Crystal & Space group & Case & Functional & Remark & Result \\
\hline
beta-K2SO4-type Ba$_{2}$SiO$_{4}$ & - & Bi$_\text{Si}$, 1 in 4 & HSE06 & - & theoretical width of the largest electronic gap close to E$_{F}$ 2.176 eV; theoretical electronic gap between occupied and empty levels 1.800 eV; total magnetic moment per cell 1 μB; maximum spin magnetic moment on a single atom 0.331 μB \\
TiSi$_{3}$C$_{4}$ & P3m1 & - & DD-r2SCANH & - & theoretical width of the largest electronic gap close to E$_{F}$ 1.581 eV; theoretical electronic gap between occupied and empty levels 1.581 eV \\
Ba$_{2}$Ta$_{2}$O$_{7}$ & Cmcm & Sr$_\text{Ba}$ (12-fold site), 1 in 8 & r2SCAN & - & energy of substitution -0.07 eV \\
NaTaOCl$_{4}$ & C2/m & free-standing 2D crystal, 2 layers & MVS & doubtful: the cells may differ in a second way, such as a distortion that only some of them made, so their differences needn't come from the stated change & ionization potential 8.58 eV \\
rutile NiF$_{2}$ & - & Cl$_\text{F}$, 1 in 16 & PBEsol & - & energy of substitution 2.07 eV \\
La$_{3}$Cu$_{2}$Zn$_{7}$ & C2/m & Au$_\text{Cu}$, 1 in 6 & r2SCAN & - & N(E) within ~0.4 eV of E$_{F}$ 0.562 states/eV per atom \\
Ba$_{5}$Ga$_{2}$Bi$_{5}$ & C2/m & (110) face, 4.5 Å film & HSE06 & - & E$_{vac}$ − E$_{F}$ 2.91 eV \\
Hf$_{2}$Co$_{5}$B$_{4}$ & Fmmm & Au$_\text{Co}$ (site 1 of 3), 1 in 15 & r2SCAN & - & length of lattice vector a 4.913 angstrom; cell parameter along the b axis 8.803 angstrom; c-axis lattice parameter 10.75 angstrom; doped-site bond distance d$_{avg}$, averaged over the 4 nearest neighbours 2.124 angstrom; volume change per atom 3.267 % \\